Simulation summary

We ran HSE06 on BaGe2O5 in Pbam and found that its magnetic moment per atom is 0.0 μB per atom.